DFT results

Crystal	System	Theory	Remark	Result
Al(CH3CH(CH2)CH3)2F adsorbate on the (110) face of NiAl terminated by aluminum and nickel	-	optB88-vdW//rev-vdW-DF2	the same calculation in rev-vdW-DF2 missed its lab check	E_ad (negative = bound) -1.87 eV; reaction energy to form it from solid aluminum and gaseous CH4, HF and H2 1.66 eV
c-silicon	substitutional B complexed with substitutional N, charge -1, C3v symmetry, local vibrational mode: the 2nd highest of 2, 2-fold degenerate	PBEsol at r2SCAN's lattice	-	vibrational wavenumber in the harmonic approximation using a cell with 64 sites and a single k point 653 1/cm
amorphous InGaZnO4	Zn atom (bonded to 5 O; to 4 O without the defect; 2.54 Å from the defect) at interstitial H (charge +1; as a hydroxyl; nearest metals Zn at 2.3 Å, Zn at 2.3 Å, Zn at 2.5 Å, In at 2.6 Å and Ga at 2.9 Å)	LAK on r2SCAN geometries	such values missed their lab check; a learned potential made the glass	electric quadrupole interaction constant C_Q(⁶⁷Zn) 24.0 MHz
the gas-phase ion-pair formation e⁻ + W(NtBu)2(NMe2) → W(NtBu)2⁺ + NMe2⁻ + e⁻	-	B2GP-PLYP-D3(BJ)//ωB97X-D3(BJ)	not checked against measurements; spin-contaminated	thermodynamic threshold energy at 0 K 10.12 eV
the reaction cyclo[C(CH2CH3)(Si)CHCHCHCH]* → (EtCp)* + Si* on Ni/Si-terminated NiSi(010) (axes b < a < c)	-	harmonic transition-state theory on rev-vdW-DF2	this method missed its lab check on barriers	log10(k_1/s⁻¹), forward step, T = 200 °C 8.2; log10(k_1/s⁻¹), forward step, T = 300 °C 9.1; log10(k_1/s⁻¹), forward step, T = 400 °C 9.8; log10 of the site-normalized backward rate constant in s⁻¹ at unit coverages, 300 °C 5.1
CH3C(O)O(ads) → CH2C(O)O(ads) + H(ads) on the Rh(211) surface	-	RPBE//rev-vdW-DF2	not checked against measurements	reaction energy E_rxn, non-interacting separate adsorbates 0.92 eV
monoclinic hafnium oxide	B interstitial defect, net spin 1 μB at charge +2 and 0 μB at charge +1, in a metastable form at charge +2	HISS	one charge is never the lowest (negative U); such values missed their lab check	classical (Franck-Condon) emission energy for radiative electron capture at charge +2 1.42 eV; vertical photoionisation energy for electron release from charge state +1 4.45 eV
electron ionization of gaseous InCl(AsH3) with neutral loss of InCl to leave AsH3⁺ and 2 free electrons	-	PBE0-D3(BJ)//ωB97X-D3(BJ)	not checked against measurements	thermodynamic threshold energy at 0 K 9.88 eV
the gas-phase dissociation HfCl3(OiPr) → HfCl2(OiPr) + Cl	-	r2SCAN-D4//ωB97X-D3(BJ)	not checked against measurements	bond strength (BDE, 0 K) 5.30 eV
reactant complex of the gas-phase reaction HfCp2Cl2 + Si(OH)(CH3)(OSiH3)2 → Hf(OSi(CH3)(OSiH3)2)Cp2Cl + HCl	singlet; second reactant: a molecular model of a silanol beside a methyl; surface modeled: a low-k organosilicate	PW6B95-D3(BJ)//ωB97X-D3(BJ)	not checked against measurements	enthalpy change from the free reactants at 298 K -44.9 kJ/mol
transition state for the gas-phase addition reaction WO2Cl2 + SiH4 → WO(SiH3)(OH)Cl2	singlet path	ωB97X-D3(BJ)	-	magnitude of the imaginary wavenumber 1434 1/cm; W–H distance for the extra bond between the two reactants 1.87 angstrom; order of the additional tungsten-hydrogen bond between the two reacting species from Mayer analysis 0.23; overall charge on the first reactant's atoms by Hirshfeld (stockholder) partitioning -0.13 e
amorphous indium zinc oxide with an atomic In:Zn ratio of 1:3	12 O atoms (those within 4 Å of the defect) at an O vacancy (charge +2; the missing O was bonded to 2 In and 2 Zn; nearest metals In at 1.6 Å, Zn at 2.8 Å, In at 2.8 Å, Zn at 3.2 Å and Zn at 3.2 Å)	DFT-r2SCAN	not checked against measurements; a learned potential made the glass; includes a lasting rearrangement of the glass; without the cell's charged background, about 0.2 eV higher per unit of positive charge	mean O 1s binding energy shift in the initial-state approximation, relative to the same atoms without the defect 0.21 eV